Within r2SCAN meta-GGA, IrMgO6Sr2 (space group I4/m) is found to have an energy above hull (E_hull) of 0.0 meV/atom, a cohesion energy of 5.27 eV/atom, a density of 6.62 g/cm3 and a formation energy per atom including spin-orbit coupling of -2.330 eV/atom.
cubic K2SnBr6 (space group Fm-3m) was studied in r2SCAN+rVV10, where its theoretical direct band gap equals 1.49 eV and its bandgap calculated with spin–orbit coupling (SOC) equals 1.40 eV.
Within r2SCAN meta-GGA, CaO4S (space group Pmn21) is found to have a S NQCC (absolute value) of 0.844 MHz and a highest NQR transition frequency for S of 0.451 MHz.
In2Sn2S3 (space group C2/c) was studied in r2SCAN+rVV10, where its average Bader charge of In equals 0.63 e, its average Bader charge of Sn equals 0.94 e and its average Bader charge of S equals -1.05 e.
RbSr2RuO5 (space group Immm) was studied in r2SCAN meta-GGA, where its Ru–O nearest-neighbor distance equals 1.96 angstrom, its Sr–O nearest-neighbor distance equals 2.47 angstrom and its Rb–O nearest-neighbor distance equals 3.02 angstrom.
CaIrO8Zr2 (space group Cmmm) was studied in r2SCAN meta-GGA, where its G-modulus equals 74.8 GPa, its tensile modulus equals 198 GPa, its negative ratio of transverse to axial strain equals 0.32, its density equals 5.89 g/cm3, its bulk modulus equals 183 GPa and its universal anisotropy equals 2.3.
Within r2SCAN meta-GGA, As4Ca2Co3 (space group P-4m2) is found to have a (ρλ)_max (worst transport axis) of 20.6 ×10⁻¹⁶ Ω m² and a transport spin polarisation of 31 %.
Ni6SbW (space group Pmm2) was studied in r2SCAN meta-GGA, where its elastic stiffness C44 equals 79.8 GPa, its elastic stiffness C55 equals 64.7 GPa and its elastic stiffness C66 equals 57.6 GPa.
rhombohedral I3Sb (space group R-3) was studied in r2SCAN+rVV10, where its elastic stiffness C15 equals 2.4 GPa.
Cs4O4Rh (space group I4/m) was studied in r2SCAN+rVV10, where its Rh–O nearest-neighbor distance equals 1.92 angstrom and its Cs–O nearest-neighbor distance equals 2.83 angstrom.
Rb2ScSe4U (space group P2/m) was studied in r2SCAN+rVV10, where its net magnetic moment μ equals 0.4 μB per atom.
InO7SbY2 (space group Imma) was studied in r2SCAN shifted to the HSE06 gap, where its refractive index in the long-wavelength limit equals 1.94, its electronic contribution to the dielectric constant equals 3.76, its refractive index at 589 nm equals 1.97, its Δn (long-wavelength limit) equals 0.002, its birefringence Δn at 589 nm equals 0.002 and its Abbe's number equals 41.